DFT results

formula & case & theory & remark & ground-state q$_{Bader}$(As) [e] & shift in the QTAIM atomic charge of As from its value in the defect-free crystal [e] \\
\hline
GaAs (gallium monoarsenide) & B-vacancy pair (BGa–VAs), charge +1, atom: As with 1 B at 2.05 Å and 3 Ga at 2.51 to 2.52 Å, 2.1 Å from the defect & r²SCAN & the vacancy's electrons may be shared out unevenly & -0.52 & 0.15 \\